Computed values

methylated a-SiO$_2$ slab modeling SiOCH, bearing 2.8 Si-CH$_3$ groups and 1.4 OH groups per nm², pivalic acid adsorbed, 1.45 nm² cell, gas at 10 Pa by transition-state theory on r2SCAN+rVV10 (remark: not checked against measurements; one patch of a glass that a learned potential made; the slab may have a lower form) => log10 of the equilibrium fractional coverage by the intact molecule, ignoring reactions (250 °C) -5.6